## SiO2(101) (α-cristobalite, 4.9 single silanols/nm²), band of the torsion of OH bonded to Si (the higher in wavenumber of 2 such; one mode per cell) at the reacting site after the step O-Hf(C5H5)(NMe2)2* → O-HfH(C5H5)(NMe2)* + MeN=CH2 (earlier: HfCp(NMe2)3 binds at O-H and loses NMe2 as HNMe2), cell area 1.6 nm²
DFT (PBEsol) results
remark: such values missed their lab check in r2SCAN+rVV10; the product may have lower forms; less sure, as it couples to atoms that were held
harmonic frequency: 583 cm^-1